Hf₂Rh₄Pt₂B (#139) was studied in r2SCAN meta-GGA, where its Re(ε) at 633 nm equals 8.1 and its absorptive part ε_2 of the complex permittivity for 633 nm light equals 22.